According to DFT (PBEsol), F6PbRe in R-3 has a net magnetic moment of 0.38 μB per atom.